r²SCAN gives Y4Co3Ga16 (P4/mmm) a bulk modulus K of 97 GPa. r²SCAN+D4 predicts that Cd$_2$O(OH)$_2$ (P$\bar{3}$m1) has a bulk modulus K of 60 GPa.